Simulation summary

| formula | symmetry | case | functional | result | measured |
|---|---|---|---|---|---|
| ZnCd$_3$S$_2$Se$_2$ | P3m1 | - | PET-OMat-S (machine-learned potential) | mean lattice thermal conductivity at 300 K 6.651 W/(m K); lattice thermal conductivity across the c axis at 300 K 6.696 W/(m K); lattice thermal conductivity along the c axis at 300 K 6.560 W/(m K); mean lattice thermal conductivity at 300 K with a single isotope of each element 6.827 W/(m K) | - |
| zinc-blende AlP | F-43m | - | r2SCAN | mean lattice thermal conductivity at 300 K 105.9 W/(m K); mean lattice thermal conductivity at 300 K with a single isotope of each element 105.9 W/(m K) | thermal conductivity 92 W/(m K) (cubic) |
| MgZnSSe | Pmm2 | - | PET-MAD-S 1.6 (machine-learned potential) | mean lattice thermal conductivity at 300 K 17.41 W/(m K); mean lattice thermal conductivity at 300 K with a single isotope of each element 18.54 W/(m K) | - |
| SrZn2P2 | P-3m1 | at 6 GPa | PET-MAD-S 1.6 (machine-learned potential) | mean lattice thermal conductivity at 300 K 14.87 W/(m K); lattice thermal conductivity across the c axis at 300 K 16.55 W/(m K); lattice thermal conductivity along the c axis at 300 K 11.53 W/(m K); mean lattice thermal conductivity at 300 K with a single isotope of each element 16.28 W/(m K) | - |
| Ca3MgC4N8 | R-3m | - | PET-OMAD-S (machine-learned potential) | mean lattice thermal conductivity at 300 K 7.533 W/(m K); lattice thermal conductivity across the c axis at 300 K 7.207 W/(m K); lattice thermal conductivity along the c axis at 300 K 8.185 W/(m K); mean lattice thermal conductivity at 300 K with a single isotope of each element 7.591 W/(m K) | - |
| SnGe | P-6m2 | - | PET-OMat-S (machine-learned potential) | mean lattice thermal conductivity at 300 K 6.353 W/(m K); lattice thermal conductivity across the c axis at 300 K 7.374 W/(m K); lattice thermal conductivity along the c axis at 300 K 4.313 W/(m K); mean lattice thermal conductivity at 300 K with a single isotope of each element 6.649 W/(m K) | - |
| AlGaN2 | P-4m2 | 2 + 2 superlattice | PET-OMat-S (machine-learned potential) | mean lattice thermal conductivity at 300 K 98.33 W/(m K); lattice thermal conductivity across the c axis at 300 K 112.5 W/(m K); lattice thermal conductivity along the c axis at 300 K 70.03 W/(m K); mean lattice thermal conductivity at 300 K with a single isotope of each element 105.9 W/(m K) | - |
| zirconium hafnium oxide Zr$_3$HfO$_8$ | I-42m | - | PET-MAD-S 1.6 (machine-learned potential) | mean lattice thermal conductivity at 300 K 3.023 W/(m K); lattice thermal conductivity across the c axis at 300 K 3.438 W/(m K); lattice thermal conductivity along the c axis at 300 K 2.192 W/(m K); mean lattice thermal conductivity at 300 K with a single isotope of each element 3.027 W/(m K) | - |